C54-TiSi2(111) contact on Si(001) with P_Si at the interface, 1.12×10¹⁴ cm⁻² / DFT-r2SCAN (remark: the reference site may not be converged; an idealized interface; this method failed its lab check) / segregation energy relative to bulk silicon -1.09 eV / E_seg (bulk C54-TiSi2 → interface) -0.30 eV / E_bulk(C54-TiSi2) − E_bulk(Si) of the dopant -0.79 eV
F interstitial at the interface between Si0.5Ge0.5 and the Ge(001) substrate, 1.55×10¹⁴ cm⁻² / DFT-HSE06 (remark: the alloy is an ordered stand-in) / segregation energy relative to bulk germanium -0.28 eV / dopant energy at the interface relative to that in bulk Si0.5Ge0.5 -0.10 eV / impurity energy in bulk Si0.5Ge0.5 relative to bulk germanium -0.18 eV